| Formula | Case | Theory | Lowest Wiberg bond order from Mn to ammonia | Highest Wiberg bond order from Mn to ammonia |
|---|---|---|---|---|
| [Mn(NH₃)₆]3+ cation in aqueous media | spin quintet, in an octahedral ligand field | ωB97M-V/SMD//B3LYP-D4 with no outer waters | 0.20 | 0.38 |